Calculated properties

Within DFT-r2SCAN, CsScO2 (I-42d, no. 122) is found to have a net magnetic moment of 0.00 μB/atom.

Cu2RhTiO6 (Pnn2) was studied in DFT-r2SCAN, where its formation energy equals -1.50 eV/atom.

Within r2SCAN+rVV10, BaPb2 (P-3m1, no. 164) is found to have a shear modulus of 18 GPa and a Young's modulus of 46 GPa.

La2WO5(O2) (Pbca) was studied in r2SCAN+rVV10, where its net magnetic moment equals 0.00 μB/atom.